Q: What does HSE06 give for Pd_Zn in ZnO (charge +1, spin 3/2, about C3v symmetry, nucleus: O with 3 Zn at 2.01 to 2.02 Å and 1 Pd at 2.03 Å, 2.03 Å from the atom with the most spin, mean of 3 alike)?
A: The principal ¹⁷O hyperfine value (smallest in size) is -9.84 MHz, the principal ¹⁷O hyperfine value (middle in size) is -12.2 MHz, the principal ¹⁷O hyperfine value (largest in size) is -45.7 MHz and the core-polarization part of the isotropic ¹⁷O hyperfine coupling is 14.3 MHz.